Computed values

formula & symmetry & functional & remark & relative energy vs. C2 ordering [meV per atom] \\
\hline
Cd2Sn2AsP3 & Fmm2 & PBEsol & doubtful: it includes the strain energy of another functional's geometry & 21.59 \\